DFT results

| Crystal | Space group | Case | Method | Remark | Result |
|---|---|---|---|---|---|
| Zr2WMo3 | R-3m, rhombohedral | point defect Nb_W, 1-in-4 replacement | PET-MAD-S 1.6 (machine-learned potential) | - | ΔE_sub 0.04 eV |
| NbRh2Zn | I4/mmm, tetragonal | (100) slab, film thickness 6.1 Å | HISS | - | work function φ 4.36 eV |
| Mg5In6Al | Immm | (001) surface, 13.6 Å film | DFT-PBEsol | - | surface energy 0.65 J/m² |
| Y3Ru2Ni | P4/mmm, tetragonal | - | DFT (r2SCAN) | - | DOS near E_F (about ±0.4 eV) 0.485 states/eV per atom |
| SnGe11 | Pm, monoclinic | point defect Al_Ge (site 1 of 11), 1-in-44 replacement | GFN1-xTB (tight binding) | - | DOS near E_F (about ±0.4 eV) 0.136 states/eV per atom |
| HfZr2NbN4 | R3m, rhombohedral | (11-20) slab, film thickness 4.8 Å | hybrid DFT (HSE06) | doubtful: it includes the strain energy of another functional's geometry | surface energy 2.78 J/m² |
| SrWGaO5 | C2/c, monoclinic | (110) slab, film thickness 10.3 Å | HISS | doubtful | electron affinity (EA) 2.45 eV |
| LaCO | C2/m, monoclinic | point defect B_C, 1-in-8 replacement | DFT-PBEsol | - | net spin magnetisation per cell 1 μ_B; maximum atom-resolved spin moment 0.313 μ_B |
| MnSnSe4 | C2/m, monoclinic | point defect V_Sn^{0}, pure-element reservoirs, 36-atom supercell | rVV10 | - | formation energy E_f 2.67 eV |
| In7As2Sb5 | C2/m | neutral In vacancy (site 1 of 4), 42-atom cell, from the pure elements | optPBE-vdW | doubtful: it includes the strain energy of another functional's geometry | formation energy E_f 0.59 eV |
| W2MoVO8 | Cmm2, orthorhombic | (010) slab, film thickness 6.8 Å | DFT (r2SCAN) | - | magnetic moment per atom 0.08 Bohr magnetons per atom |
| Sc3Zn7Ga2 | C2/m, monoclinic | (100) slab, film thickness 4.2 Å | hybrid DFT (HSE06) | doubtful | work function φ 3.89 eV |
| InGa2AlSe6 | C2/c, monoclinic | (001) slab, film thickness 13.0 Å | hybrid DFT (HSE06) | - | calculated energy gap 1.80 eV |
| Sr2Rh3Pt | R-3m, rhombohedral | - | OFR2 | - | DOS near E_F (about ±0.4 eV) 0.928 states/eV per atom |
| Y2Au2Hg3 | C2/m, monoclinic | - | HSE12 | - | mean atomic volume 22.7 A^3/atom |
| 2H-NbSe2 | P63/mmc | Cl substituting for Se, 1 in 16 | r2SCAN+D3(BJ) | - | ΔE_sub -1.17 eV |